transition state in the aqueous cleavage of the Zr-N bond of ZrF3-NHZr(OH)3 (a cluster model of the oxidised surface of a nitride of Zr) by acid hydrolysis with H3O⁺, 3 further explicit waters, etchant at 1 mol/L, hydrolysis; at this point: Zr-N breaks and H transfer by ωB97M-V/SMD//B3LYP-D4 → Wiberg bond order (WBO) of the zirconium–nitrogen bond to the leaving group 0.06, IAO partial charge of the central Zr 1.87 e, IAO atomic charge on the departing N atom -0.92 e